Computed values

formula & space group & functional & result & expt. \\
\hline
Hg2AsCl & P3m1 & LAK & density of states within about 0.2 eV of the Fermi level 0.157 states/eV per atom & - \\
face-centered cubic Cd & - & PBEsol+D3(BJ) & density of states within about 0.2 eV of the Fermi level 0.345 states/eV per atom; shear modulus (Hill average) 5.41 GPa; Young's modulus (Hill average) 15.85 GPa; elastic constant C11 107.2 GPa; elastic constant C12 58.05 GPa; elastic constant C44 0.44 GPa & Cd (P63/mmc): shear modulus 24.2 GPa; Cd (close-packed hexagonal, P63/mmc): Young's modulus 55 GPa \\